First-principles data

mBJ predicts that monoclinic In$_{2}$GaAlS$_{5}$O [No. 8] (-3.6% [010] uniaxial strain, lateral dimensions fixed) (remark: doubtful) has a harmonic mean of the directional hole effective masses of 0.757 mₑ.